Calculations on trigonal Zr₂TiN₃ (space group P3̄m1) with WC yield a density of states within about 0.4 eV of the Fermi level of 0.340 states/eV per atom.
Calculations on HfTiN (space group Cmmm) with DFT-LDA yield a density of states within about 0.4 eV of the Fermi level of 0.492 states/eV per atom.
Calculations on the point defect Te_S (site 1 of 3) in a sheet of TaSn₂S₃Se₃ (1 in 9) with GGA-PBE yield a density of states within about 0.4 eV of the Fermi level of 0.260 states/eV per atom.
With r²SCAN, we obtain for trigonal TaMoN₂ (space group P3̄m1) a density of states within about 0.4 eV of the Fermi level of 0.378 states/eV per atom.
With GGA-PBEsol, we obtain for Al substituting for Ti in WTiO4 (space group Imm2) (1 in 4) a density of states within about 0.4 eV of the Fermi level of 0.578 states/eV per atom.
With GGA-PBE, we obtain for a neutral B vacancy in YB6 (space group Pm-3m) (28-atom cell) a density of states within about 0.4 eV of the Fermi level of 0.154 states/eV per atom.
Calculations on Si5C4Ge (space group P1) with RPBE yield a density of states within about 0.4 eV of the Fermi level of 0.110 states/eV per atom.
Calculations on hexagonal ZrTiInN (space group P6̄m2) with r²SCAN yield a density of states within about 0.4 eV of the Fermi level of 0.473 states/eV per atom.